Computed values

With optB88-vdW, we obtain for the (110) surface of Ga4 Pt1 Y1 [Cmcm, orthorhombic] (12.2-Å-thick slab) a work function of 3.7 eV.

With HSE, we obtain for the (101) surface of Ge1 Sc1 [I4_1/amd, tetragonal] (7.6-Å-thick slab) a work function of 2.7 eV.

With LDA, we obtain for the (10-11) surface of Au2 Pt1 [P-3m1, trigonal] (11.6-Å-thick slab) a work function of 5.6 eV.

Calculations on the (100) surface of Ag3 Mg4 [I4/mmm, tetragonal] (5.0-Å-thick slab) with r²SCAN yield a work function of 3.7 eV.

Calculations on a two-dimensional crystal of Mn1 Te6 Ti2 with r²SCAN yield a work function of 4.7 eV.

Calculations on a (10-10)-oriented slab of As1 Hf6 Sb2 (slab thickness of about 13 Å, indexed in the ordered cell, Hf atoms nearest the surface replaced with Zr) with HSE yield a work function of 3.9 eV.

Calculations on the (11-20) surface of Al1 C2 Mg1 V4 [P-6m2, hexagonal] (7.3-Å-thick slab) with r²SCAN yield a work function of 3.6 eV.

Calculations on the (001) surface of BaY3Ru [Pmma] (19.9 Å film) with GGA-PBEsol yield a work function of 2.8 eV.

With HSE, we obtain for the (100) surface of Cu1 Fe2 Pd6 [Fmmm, orthorhombic] (5.8-Å-thick slab) a work function of 4.6 eV.

With GGA-PBEsol, we obtain for the (100) surface of FeRhNi2 [I4/mmm] (3.6 Å film) a work function of 4.8 eV.

Calculations on a (10-10)-oriented slab of As2 Mn1 Sc6 (slab thickness of about 12 Å, indexed in the ordered cell, Sc atoms nearest the surface replaced with La) with HSE (remark: doubtful) yield a work function of 2.6 eV.

Calculations on a (100)-oriented slab of Sc2 Te1 (approximately 8 Å thick) with LDA yield a work function of 3.2 eV.

With vdW-DF-cx, we obtain for the (100) surface of Hf2Ti4In3 [C2/m] (6.9 Å film) a work function of 3.5 eV.

Calculations on the (110) surface of In1 Se4 Sn2 [I-42d, tetragonal] (7.0-Å-thick slab) with HSE yield a work function of 5.2 eV.

Calculations on the (001) surface of Ag4 Ca1 P2 [P4_2/mnm, tetragonal] (8.2-Å-thick slab) with GGA-PBEsol (remark: doubtful) yield a work function of 4.7 eV.

Calculations on the (100) surface of Ge1 Ti1 V1 [Pnma, orthorhombic] (6.6-Å-thick slab) with r²SCAN (remark: doubtful: the cells may be in different spin or electronic states, so their differences needn't come from the stated change) yield a work function of 3.0 eV.

Calculations on the (001) surface of SiSn [Fmmm] (11.0 Å film, hydrogen-capped) with GGA-PBEsol yield a work function of 4.0 eV.

Calculations on a (100)-oriented slab of Cd1 Co1 O1 S1 (slab thickness of about 11 Å, indexed in the ordered cell, Cd atoms nearest the surface replaced with Zn) with GGA-PBEsol (remark: doubtful: the cells may differ in a second way, such as a distortion that only some of them made, so their differences needn't come from the stated change) yield a work function of 5.2 eV.

Calculations on the (110) surface of Sn1 V2 [I4/mmm, tetragonal] (9.1-Å-thick slab) with r²SCAN yield a work function of 4.5 eV.

With r2SCAN+rVV10, we obtain for the (001) surface of Co1 Cr2 Te4 [C2/m, monoclinic] (11.6-Å-thick slab) a work function of 5.0 eV.

With MS-PBEl, we obtain for a (100)-oriented slab of Rh5 Ta4 (thickness ≈ 8 Å, indexed as {110} in the underlying cubic cell, Ru substituted for the outermost Rh) a work function of 3.8 eV.

Calculations on the (110) surface of In1 Pd1 Pt1 Zr1 [F-43m, cubic] (9.3-Å-thick slab) with r²SCAN yield a work function of 4.0 eV.

Calculations on the (101) surface of Nb4WGe3 [I4/mcm] (11.4 Å film) with vdW-DF2 yield a work function of 4.4 eV.

Calculations on the (10-10) surface of In5 Sn1 [R32, rhombohedral] (4.9-Å-thick slab) with LDA yield a work function of 4.2 eV.

Calculations on the (101) surface of Mo4 Si3 W1 [I4/mcm, tetragonal] (6.6-Å-thick slab) with GGA-PBEsol yield a work function of 4.5 eV.

Calculations on the (100) surface of Eu1 Ir2 Si2 [I4/mmm, tetragonal] (6.1-Å-thick slab) with r²SCAN yield a work function of 4.2 eV.

With vdW-DF3-opt1, we obtain for the (100) surface of Pt6 Si1 Y2 [C2/m, monoclinic] (9.3-Å-thick slab) a work function of 4.4 eV.

With GGA-PBEsol, we obtain for the (110) surface of Bi1 Cu1 Zn1 [F-43m, cubic] (10.9-Å-thick slab) a work function of 4.4 eV.

Calculations on the (100) surface of Bi1 Pd4 Pt4 [I4/mmm, tetragonal] (12.7-Å-thick slab) with r²SCAN yield a work function of 4.7 eV.

Calculations on the (110) surface of Cu3AsSe4 [Pmn21] (10.1 Å film) with GGA-PBEsol yield a work function of 5.4 eV.

With r²SCAN, we obtain for the (100) surface of Al3 Cu8 [C2/m, monoclinic] (11.9-Å-thick slab) a work function of 4.4 eV.

Calculations on the (001) surface of Ge1 Hf1 Ta1 [P4/nmm, tetragonal] (14.8-Å-thick slab) with HSE yield a work function of 2.8 eV.